Calculated properties

According to PET-OMat-S (machine-learned potential), BiTlMg (F-43m) has a longitudinal sound speed in the polycrystalline material of 2.299 km/s, a transverse wave speed c<sub>T</sub> in a polycrystalline solid of 1.116 km/s and a Debye temperature derived from elastic moduli of 118.8 K.
At the SevenNet-l3i5 (machine-learned potential) level, InCa<sub>3</sub>N (Pm-3m) shows a longitudinal sound speed in the polycrystalline material of 5.174 km/s, a transverse wave speed c<sub>T</sub> in a polycrystalline solid of 2.943 km/s and a Debye temperature derived from elastic moduli of 336.5 K.
At the HSE06 level, Mo<sub>2</sub>W<sub>2</sub>Nb<sub>3</sub>Ta (I4mm) shows a longitudinal sound speed in the polycrystalline material of 5.126 km/s, a transverse wave speed c<sub>T</sub> in a polycrystalline solid of 2.282 km/s and a Debye temperature derived from elastic moduli of 300.8 K.
According to r²SCAN, Ga<sub>5</sub>P<sub>3</sub>As<sub>2</sub> (Cm) has a longitudinal sound speed in the polycrystalline material of 5.745 km/s, a transverse wave speed c<sub>T</sub> in a polycrystalline solid of 3.404 km/s and a Debye temperature derived from elastic moduli of 405.6 K.
At the PET-OMAD-S (machine-learned potential) level, Pd shows a longitudinal sound speed in the polycrystalline material of 4.526 km/s, a transverse wave speed c<sub>T</sub> in a polycrystalline solid of 1.631 km/s and a Debye temperature derived from elastic moduli of 226.0 K. Measurements on it find a longitudinal speed of sound of 4540 m/s (fcc, 293 K), a transverse speed of sound of 1900 m/s (fcc) and a Debye temperature of 274 K (fcc).
According to PBEsol, YVCu2Te4 (P2/m) has a longitudinal sound speed in the polycrystalline material of 3.423 km/s, a transverse wave speed c<sub>T</sub> in a polycrystalline solid of 1.691 km/s and a Debye temperature derived from elastic moduli of 192.2 K.
At the r²SCAN level, Pt<sub>3</sub>NiTi<sub>4</sub>Ge<sub>4</sub> (P-43m) shows a longitudinal sound speed in the polycrystalline material of 5.323 km/s, a transverse wave speed c<sub>T</sub> in a polycrystalline solid of 2.804 km/s and a Debye temperature derived from elastic moduli of 363.8 K.
According to PBEsol, Rh<sub>2</sub>IrRuCa<sub>4</sub>N<sub>4</sub> (Fmmm) has a longitudinal sound speed in the polycrystalline material of 5.607 km/s, a transverse wave speed c<sub>T</sub> in a polycrystalline solid of 3.087 km/s and a Debye temperature derived from elastic moduli of 411.6 K.
At the PBEsol level, SnRu<sub>6</sub>Zr<sub>3</sub>Ge<sub>2</sub> (Immm) shows a longitudinal sound speed in the polycrystalline material of 5.944 km/s, a transverse wave speed c<sub>T</sub> in a polycrystalline solid of 3.199 km/s and a Debye temperature derived from elastic moduli of 426.9 K.
According to PBEsol, Cd2HgZnTe4 (Pm) has a longitudinal sound speed in the polycrystalline material of 3.155 km/s, a transverse wave speed c<sub>T</sub> in a polycrystalline solid of 1.556 km/s and a Debye temperature derived from elastic moduli of 162.8 K.
According to r²SCAN, ZrHf<sub>3</sub>C (Pm-3m) has a longitudinal sound speed in the polycrystalline material of 4.471 km/s, a transverse wave speed c<sub>T</sub> in a polycrystalline solid of 2.317 km/s and a Debye temperature derived from elastic moduli of 289.5 K.
At the PBEsol level, InTiSi (Cmcm) shows a longitudinal sound speed in the polycrystalline material of 5.399 km/s, a transverse wave speed c<sub>T</sub> in a polycrystalline solid of 2.953 km/s and a Debye temperature derived from elastic moduli of 381.0 K.
At the r²SCAN level, LT-PtTiGe shows a longitudinal sound speed in the polycrystalline material of 5.091 km/s, a transverse wave speed c<sub>T</sub> in a polycrystalline solid of 2.604 km/s and a Debye temperature derived from elastic moduli of 334.1 K.
According to PBEsol, Ti8Fe2ZnCd (I4/mmm) has a longitudinal sound speed in the polycrystalline material of 5.977 km/s, a transverse wave speed c<sub>T</sub> in a polycrystalline solid of 3.194 km/s and a Debye temperature derived from elastic moduli of 428.7 K.
At the PBEsol level, Zn<sub>2</sub>InBaGe (Imm2) shows a longitudinal sound speed in the polycrystalline material of 3.871 km/s, a transverse wave speed c<sub>T</sub> in a polycrystalline solid of 2.284 km/s and a Debye temperature derived from elastic moduli of 266.2 K.
At the PBEsol level, BiLaNa<sub>2</sub>Se<sub>3</sub>S (Pm) shows a longitudinal sound speed in the polycrystalline material of 3.573 km/s, a transverse wave speed c<sub>T</sub> in a polycrystalline solid of 2.043 km/s and a Debye temperature derived from elastic moduli of 227.2 K.
At the r²SCAN level, Mg4Se7O (R3) shows a longitudinal sound speed in the polycrystalline material of 4.458 km/s, a transverse wave speed c<sub>T</sub> in a polycrystalline solid of 2.361 km/s and a Debye temperature derived from elastic moduli of 285.1 K.
At the PBEsol level, CaSr<sub>3</sub>Se<sub>4</sub> (Pm-3m) shows a longitudinal sound speed in the polycrystalline material of 4.418 km/s, a transverse wave speed c<sub>T</sub> in a polycrystalline solid of 2.602 km/s and a Debye temperature derived from elastic moduli of 280.4 K.
According to PET-OMAD-S (machine-learned potential), CuIn<sub>7</sub>Au<sub>4</sub> (P-43m) has a longitudinal sound speed in the polycrystalline material of 2.890 km/s, a transverse wave speed c<sub>T</sub> in a polycrystalline solid of 0.981 km/s and a Debye temperature derived from elastic moduli of 118.0 K.
According to PET-MAD-S 1.6 (machine-learned potential), Ti7In (Fm-3m) has a longitudinal sound speed in the polycrystalline material of 5.640 km/s, a transverse wave speed c<sub>T</sub> in a polycrystalline solid of 3.085 km/s and a Debye temperature derived from elastic moduli of 393.6 K.
At the MACE-MPA-0 (machine-learned potential) level, Lu2Si2O7 (Fd-3m) shows a longitudinal sound speed in the polycrystalline material of 6.967 km/s, a transverse wave speed c<sub>T</sub> in a polycrystalline solid of 3.892 km/s and a Debye temperature derived from elastic moduli of 601.0 K.
At the PBEsol level, Al<sub>4</sub>MoTi (Amm2) shows a longitudinal sound speed in the polycrystalline material of 6.769 km/s, a transverse wave speed c<sub>T</sub> in a polycrystalline solid of 3.562 km/s and a Debye temperature derived from elastic moduli of 479.1 K.
At the PBEsol level, RhAg2 (I4/mmm) shows a longitudinal sound speed in the polycrystalline material of 4.495 km/s, a transverse wave speed c<sub>T</sub> in a polycrystalline solid of 2.140 km/s and a Debye temperature derived from elastic moduli of 287.3 K.
At the PBEsol level, Sn<sub>2</sub>Ca<sub>6</sub>O (Fm-3m) shows a longitudinal sound speed in the polycrystalline material of 5.138 km/s, a transverse wave speed c<sub>T</sub> in a polycrystalline solid of 3.254 km/s and a Debye temperature derived from elastic moduli of 361.0 K.